Computed values

Mn3Pd4In (100) (Pmma, no. 51) / DFT (r2SCAN) / surface formation energy 1.38 J/m2